First-principles data

| formula | system | method | remark | result |
|---|---|---|---|---|
| amorphous indium zinc oxide with an atomic In:Zn ratio of 1:2 | Zn atom (neighbours O at 1.94, 1.96 and 2.03 Å; H at 1.66 Å; nearest metal Zn at 2.95 Å; 1.66 Å from the defect) at an O vacancy holding one H (charge +1; as H on metal; the missing O was bonded to 4 Zn; nearest metals Zn at 1.8 Å, Zn at 1.8 Å, Zn at 2.0 Å, Zn at 2.4 Å and Zn at 3.1 Å) | HSE06 on r²SCAN geometries | such values missed their lab check; a learned potential made the glass | electric quadrupole interaction constant C_Q(⁶⁷Zn) -13.9 MHz; ηQ 0.77 |
| amorphous gallium zinc oxide with an atomic Ga:Zn ratio of 1:2 | Zn atom (bonded to 4 O; 3.21 Å from the defect) at an O vacancy holding two H (charge 0; as two H on metals; the missing O was bonded to 1 Ga and 3 Zn; nearest metals Zn at 2.0 Å, Ga at 2.2 Å, Zn at 2.3 Å, Zn at 2.3 Å and Ga at 3.3 Å) | HSE06 on r²SCAN geometries | such values missed their lab check; a learned potential made the glass; the sign means little, as η is near 1 | electric quadrupole interaction constant C_Q(⁶⁷Zn) 32.1 MHz |
| amorphous In-Zn oxide (In:Zn = 1:3) | Zn atom (bonded to 5 O; 3.70 Å from the defect) at an O vacancy with one H 3.9 Å away (charge -1; as H on metal; the missing O was bonded to 1 In and 3 Zn; the metals nearest to the vacant site are Zn at 1.5 Å, Zn at 1.7 Å, Zn at 1.8 Å, Zn at 2.6 Å and Zn at 2.9 Å) | HSE06 on r²SCAN geometries | such values missed their lab check; a learned potential made the glass; metals trap two of the electrons, and in HSE06 such forms are almost never as stable as charge +1 | electric quadrupole interaction constant C_Q(⁶⁷Zn) 18.2 MHz |
| amorphous gallium zinc oxide with an atomic Ga:Zn ratio of 1:5 | Zn atom (bonded to 4 O; 2.56 Å from the defect) at interstitial H (charge -1; as a hydroxyl; nearest metals Zn at 2.3 Å, Zn at 2.4 Å, Zn at 2.6 Å, Ga at 2.6 Å and Zn at 2.6 Å) | HSE06 on r²SCAN geometries | such values missed their lab check; a learned potential made the glass; metals trap two of the electrons, and in HSE06 such forms are almost never as stable as charge +1; includes a lasting rearrangement of the glass | electric quadrupole interaction constant C_Q(⁶⁷Zn) 21.8 MHz |
| amorphous In-Zn oxide (In:Zn = 1:5) | Zn atom (bonded to 5 O; 3.46 Å from the defect) at interstitial H (charge -1; as H on metal; nearest metals Zn at 1.7 Å, Zn at 1.7 Å, Zn at 1.7 Å, Zn at 3.3 Å and Zn at 3.4 Å) | r2SCAN | such values missed their lab check; a learned potential made the glass; usually not the lowest form at this charge | electric quadrupole interaction constant C_Q(⁶⁷Zn) -13.0 MHz; ηQ 0.79 |
| amorphous indium gallium zinc oxide with an atomic ratio of In:Ga:Zn = 1:3:6 | Zn atom (bonded to 3 O; to 4 O without the defect; 1.77 Å from the defect) at an O vacancy (charge 0; the missing O was bonded to 4 Zn; nearest metals Zn at 1.6 Å, Zn at 1.8 Å, Zn at 1.8 Å, Zn at 2.9 Å and Zn at 3.1 Å) | LAK on r²SCAN geometries | such values missed their lab check; a learned potential made the glass | electric quadrupole interaction constant C_Q(⁶⁷Zn) 23.2 MHz |
| amorphous In-Zn oxide (In:Zn = 2:1) | Zn atom (bonded to 4 O; to 5 O without the defect; 3.14 Å from the defect) at an O vacancy holding two H (charge 0; as two H on metals; the missing O was bonded to 2 In and 2 Zn; nearest metals Zn at 2.1 Å, In at 2.3 Å, In at 2.5 Å, In at 3.0 Å and Zn at 3.3 Å) | HSE06 on r²SCAN geometries | such values missed their lab check; a learned potential made the glass; includes a lasting rearrangement of the glass | electric quadrupole interaction constant C_Q(⁶⁷Zn) 21.7 MHz |
| amorphous gallium zinc oxide with an atomic Ga:Zn ratio of 1:1 | Zn atom (bonded to 4 O; 4.00 Å from the defect) at an O vacancy (charge 0; the missing O was bonded to 2 Ga and 1 Zn; nearest metals Ga at 1.5 Å, Ga at 1.6 Å, Zn at 2.3 Å, Zn at 3.3 Å and Ga at 3.6 Å) | LAK on r²SCAN geometries | such values missed their lab check; a learned potential made the glass | electric quadrupole interaction constant C_Q(⁶⁷Zn) -22.1 MHz |
| amorphous indium gallium zinc oxide with an atomic ratio of In:Ga:Zn = 2:1:3 | Zn atom (bonded to 4 O; to 5 O without the defect; 2.31 Å from the defect) at an O vacancy (charge 0; the missing O was bonded to 2 In and 1 Zn; nearest metals In at 2.0 Å, Zn at 2.3 Å, In at 2.6 Å, Zn at 2.6 Å and In at 3.0 Å) | HSE06 on r²SCAN geometries | such values missed their lab check; a learned potential made the glass; it may ionize in a larger cell | electric quadrupole interaction constant C_Q(⁶⁷Zn) -22.0 MHz |
| amorphous indium gallium zinc oxide with an atomic ratio of In:Ga:Zn = 3:2:1 | Zn atom (bonded to 5 O; 3.95 Å from the defect) at an O vacancy with one H 6.8 Å away (charge +1; as H on metal; the missing O was bonded to 2 In, 1 Ga and 1 Zn; the metals nearest to the vacant site are Zn at 1.9 Å, In at 1.9 Å, Ga at 2.3 Å, In at 2.5 Å and In at 3.4 Å) | r2SCAN | such values missed their lab check; a learned potential made the glass; includes a lasting rearrangement of the glass | electric quadrupole interaction constant C_Q(⁶⁷Zn) -24.7 MHz; ηQ 0.29 |